{"formula": "CuO", "sg": "P42/mmc", "case": "+3% shear strain between [110] and [001]", "xc": "MACE-MPA-0 (machine-learned potential)", "E_strain [meV/atom]": 0.487, "tangential stress [GPa]": 0.460}